Simulation summary

## Cu2CdSiTe4 in I-42m
GGA-PBE results
V/N: 28.8 Å³ per atom

## Ta2N in P-3m1
GGA-PBEsol results
a-axis lattice constant: 3.079 Å
c: 4.819 Å
mass per unit volume: 15.77 g/cc
mean nearest-neighbour distance: 2.157 Å
experimental value: a = 3.048, c = 4.918 Å (Mo2C type, pseudohexagonal); Ta2N (hexagonal): density 15.81 g/cm³

## AgCoPtRu in Pmmm, no. 47, under 1.5 GPa
GGA-PBEsol results
average DOS within approximately ±0.2 eV of the Fermi level: 1.490 states/eV per atom
average v_F: 2.568 10⁵ m/s
spin polarization near the Fermi level: -25.05 %
maximum atom-resolved spin moment: 1.693 Bohr magnetons

## Al2C4Mo3Ti3 in P-3m1, no. 164, under 8 GPa
r²SCAN results
remark: doubtful: the average over energy may be far from the value at the Fermi level itself, and can even change the other way
average DOS within approximately ±0.4 eV of the Fermi level: 0.413 states/eV per atom

## AlBP2 in P3m1, no. 156, -1% biaxial strain parallel to (0001)
r²SCAN results
strain component in the direction normal to (0001): 0.294 %

## MgHgSeTe in R3m, -4.5% uniaxial strain along [1-100]
r²SCAN results
remark: without LO-TO splitting
highest Γ-point phonon frequency: 256 cm⁻¹

## ordered In0.5GaAl0.5O3 in Cm, no. 8
PBE+D3 results
CBM effective mass: 0.23 mₑ

## CHf2N2Zr in P-3m1, no. 164, under uniaxial strain of +3% in the [0001] direction
revPBE results
calculated electronic band gap: 0.00 eV